Simulation summary

ordered Sn3Mg0.5Zn0.5O4, sheet by PBEsol (remark: doubtful) => electron affinity 2.29 eV
SnO2, P substituting for O in a sheet, 4.17% P by PBEsol (remark: doubtful) => electron affinity 6.90 eV
(110)-oriented ordered Mg0.5Zn0.5O surface [P4/mmm], 8.5 Å slab by HSE06 => electron affinity 2.60 eV
HfTiO4 [Pc], (010) surface, 10.0 Å film by vdW-DF-cx => electron affinity 4.39 eV
Ge6Si [C2/m], (001) surface, 9.2 Å film, hydrogen-capped by LDA => electron affinity 3.42 eV
(10-10)-oriented 2H-SiC surface [P63mc], film thickness: 8.0 Å, termination: H by HSE06@PBE => electron affinity 1.59 eV
(11-20)-oriented ordered Sn0.25Si0.75 surface [R3m], film thickness: 4.0 Å, termination: H by PBE => electron affinity 3.01 eV
ZrPtSe4 [P2/m], sheet, layer count 2 by LDA (remark: doubtful: the cells may differ in a second way, such as a distortion that only some of them made, so their differences needn't come from the stated change) => electron affinity 5.16 eV
MoSeTe [P3m1], sheet, layer count 2 by HSE06@PBE (remark: doubtful) => electron affinity 4.39 eV
WSeTe [P63mc], sheet, layer count 3 by HSE06@PBE (remark: doubtful: the step to a band edge, which was taken from another method's bands, may not hold here) => electron affinity 4.72 eV
(001)-oriented monoclinic GaAlO3 surface, 11.1 Å slab by HSE06@PBE => electron affinity 4.33 eV
CdMgS2 [P3m1], (11-20) surface, 6.1 Å film by LDA => electron affinity 4.02 eV